Task: estimate the DFT-PBEsol result for CaIn2SnO6 (R3) (+1.5% (10-10) biaxial strain).
Answer: elastic strain energy 3.947 meV/atom and average in-plane normal stress (+ tensile, − compressive) 3.217 GPa

Q: What does DFT-r2SCAN give for La3NOSeS (Cm)?
A: The atomic volume is 23.7 Å^3/atom.

Task: estimate the DFT-r2SCAN result for MgCd4S2Te3 (R3m).
Answer: orientationally averaged effective hole mass (harmonic average) 0.297 mₑ

Q: What does BLYP give for BaMg2AgGe (I4mm)?
A: The density of states within about 0.2 eV of the Fermi energy is 0.446 states/eV per atom.

Q: What does MACE-MPA-0 (machine-learned potential) give for cubic perovskite BaSiO3 (Pm-3m)?
A: The lowest ω_opt(Γ) (< 0 if imaginary) is -198.7 cm^-1.

Task: estimate the DFT-PBEsol result for VPt2Al (Fm-3m) (on the lattice of VNi2Al).
Answer: calculated band gap E_g 0.00 eV

Q: What does DFT-r2SCAN give for CaPdAlGe (R3m)?
A: The density of states within about 0.2 eV of the Fermi energy is 0.509 states/eV per atom, the mean Fermi velocity ⟨v_F⟩ is 5.190 10⁵ m/s, the direction-averaged ω_p is 4.702 eV, the in-plane Drude plasma frequency is 4.913 eV, the intraband plasma frequency ω_p (E ∥ c) is 4.248 eV and the ρ_0λ averaged over transport directions is 13.64 10⁻¹⁶ Ω m².

Task: estimate the DFT-PBEsol result for InGaAl3P5 (Imm2) (-1% (001) biaxial strain).
Answer: lowest ω_opt(Γ) (< 0 if imaginary) 62.50 cm^-1, one-third of the trace of the high-frequency dielectric tensor 9.216 and n_avg (long-wavelength limit, mean over directions) 3.036